First-principles data

Crystal; Case; Method; Remark; Result
W_6/ML-MoS2 (ML = monolayer); most stable configuration found, no reaction with the surface; HSE06+D3(BJ)//r2SCAN+rVV10; "the same calculation in r2SCAN+rVV10 missed its lab check; rests on an intact structure that is metastable against reacting with the surface"; "energy released per atom when isolated adatoms aggregate into the cluster (positive if exothermic) 3.02 eV; binding energy per atom relative to free atoms (positive = bound) 5.08 eV; dissociation energy into adsorbed 4-atom and 2-atom clusters 5.46 eV"
2-atom Rh cluster adsorbed on Cl-passivated Si(100)-2×1, one Cl bonded to every dimer atom; lowest-energy configuration found, surface reaction allowed; rev-vdW-DF2; "the same calculation in r2SCAN+rVV10 missed its lab check; an atom lies within the surface; it reacts with the surface, and a lower structure may well be missing"; "energy released per atom when isolated adatoms aggregate into the cluster (positive if exothermic) 0.27 eV; energy per atom relative to the bulk metal 0.63 eV; binding energy per atom relative to free atoms (positive = bound) 5.48 eV"
2-atom copper cluster on the bare (0001) face of β-Si3N4; most stable configuration found, no reaction with the surface; HSE06+D3(BJ)//r2SCAN+rVV10; "the same calculation in r2SCAN+rVV10 missed its lab check; the surface is metastable, as it has a lower form"; "energy released per atom when isolated adatoms aggregate into the cluster (positive if exothermic) 0.09 eV; energy required to detach a single atom from the cluster onto the bare surface as an isolated adatom 0.17 eV; binding energy per atom relative to free atoms (positive = bound) 3.30 eV"
4-atom molybdenum cluster on the (111) surface of iridium; most stable configuration found, no reaction with the surface; r2SCAN+rVV10; "this method missed its lab check; rests on an intact structure that is metastable against reacting with the surface"; "energy released per atom when isolated adatoms aggregate into the cluster (positive if exothermic) 0.28 eV; energy required to detach a single atom from the cluster onto the bare surface as an isolated adatom 0.16 eV; energy per atom relative to the bulk metal 0.88 eV; binding energy per atom relative to free atoms (positive = bound) 5.11 eV; dissociation energy into adsorbed 2-atom and 2-atom clusters 1.37 eV"